Computed values

Calculations on Ag2BiNbO6 in R3 with MACE-MPA-0 (machine-learned potential) yield a highest zone-centre vibration of the computed cell of 637.8 cm⁻¹.

With DFT-PBEsol, we obtain for the (100) surface plane of ZnCd2S2Se in I-4m2 (thickness t = 8.1 Å) an electron affinity of 4.21 eV.